First-principles data

Task: estimate the PBEsol on r2SCAN+rVV10 geometries result for a T-phase (P42/nmc) Hf0.5Zr0.5O2 (100) film with 8 layers of metal ions and vacuum on both sides (Miller indices referred to a 3.6 × 3.6 × 5.2 Å cell, alternating Hf and Zr planes, 3 O replaced by NH per 37 Å² cell on each surface) (remark: not checked against measurements; it may have no barrier to the lower form; sensitive to the arrangement of H; only metastable).
Answer: magnitude of the vacuum-level step across the film 0.00 eV

Task: estimate the r2SCAN on r2SCAN+rVV10 geometries result for a free-standing (011) film of 8 cation layers cut from antipolar orthorhombic (Pbca) ZrO2 (indexed on a 10.1 × 5.3 × 5.1 Å cell, with 6 H2O taken up on each face per 74 Å² cell) (remark: not checked against measurements; sensitive to the arrangement of H).
Answer: magnitude of the vacuum-level step across the film 0.01 eV

Task: estimate the LDA on r2SCAN+rVV10 geometries result for a substrate-free HfO2 film 8 cation layers thick, cut parallel to the (011) plane of the monoclinic P21/c crystal (H2O adsorbed on both faces, 1 per 37 Å² on each) (remark: not checked against measurements; sensitive to the arrangement of H).
Answer: magnitude of the vacuum-level step across the film 0.00 eV

Task: estimate the PBEsol on r2SCAN+rVV10 geometries result for a freestanding Ga2O3 membrane with (001) faces and 6 cation layers, taken from the β polymorph (C2/m) (indices based on a 12.2 × 3.0 × 5.8 Å unit cell, 2×1 supercell, coverage of 2 H2O per 37 Å² on each side) (remark: not checked against measurements; sensitive to the arrangement of H).
Answer: magnitude of the vacuum-level step across the film 0.00 eV

Task: estimate the r2SCAN on r2SCAN+rVV10 geometries result for a freestanding (001)-oriented rutile TiO2 (P42/mnm) film 10 cation layers thick (2×2 slab, coverage of 4 H2O per 84 Å² on each face) (remark: not checked against measurements; sensitive to the arrangement of H).
Answer: magnitude of the vacuum-level step across the film 0.01 eV

Task: estimate the r2SCAN on r2SCAN+rVV10 geometries result for a substrate-free film of 10 cation planes cut parallel to (110) from a halite-type MgO crystal (Fm-3m) (2×2 supercell, 2 × (NH substituted for O) per 50 Å² cell on each surface) (remark: not checked against measurements; sensitive to the arrangement of H).
Answer: magnitude of the vacuum-level step across the film 0.21 eV

Q: What does LDA on r2SCAN+rVV10 geometries give for free-standing Al2O3(100) (θ parent phase, C2/m, thickness of 6 cation layers) (indices based on a 11.8 × 2.9 × 5.6 Å unit cell, 2×1 supercell, coverage of 2 NH3 per 33 Å² on each side) (remark: not checked against measurements; some molecules are loosely bound and turn easily; sensitive to the arrangement of H)?
A: The magnitude of the vacuum-level step across the film is 0.01 eV.